First-principles data

We ran LAK on r²SCAN geometries on a Zn atom (neighbours O at 1.94, 1.95, 1.98 and 2.17 Å; nearest metal In at 3.10 Å; 2.6 Å from the defect) at interstitial H (charge +1; as a hydroxyl; nearest metals Ga at 2.5 Å, Ga at 2.6 Å, Zn at 2.6 Å, In at 2.7 Å and Ga at 2.9 Å) in a-InGaZnO4 at a low density of 5.24 g/cm³ (remark: such values missed their lab check; a learned potential made the glass) and found that its ⁶⁷Zn NMR quadrupolar coupling parameter C_Q is 20.4 MHz and its asymmetry ηQ of the quadrupole coupling tensor is 0.42.